Crystal  Symmetry  Theory  Result
hexagonal ThAgHg  P6_3/mmc  r2SCAN  density ρ 12.55 g/cm³; E_compound − E_competing phases -13 meV atom⁻¹; atomization energy per atom 3.38 eV per atom; total density of states (TDOS) at EF 0.74 per eV per atom
SrGa2Al6  P4/mmm  r²SCAN+rVV10  density ρ 3.85 g/cm³; atomization energy per atom 3.56 eV per atom; total density of states (TDOS) at EF 0.36 per eV per atom
trigonal CaAl2Ge2  P-3m1  r2SCAN  density ρ 3.69 g/cm³; E_compound − E_competing phases -136 meV atom⁻¹; atomization energy per atom 3.89 eV per atom; total density of states (TDOS) at EF 0.05 per eV per atom
Cs2OsO2F4  I4/mmm  r²SCAN+rVV10  density ρ 5.25 g/cm³; E_compound − E_competing phases 21 meV atom⁻¹; atomization energy per atom 4.43 eV per atom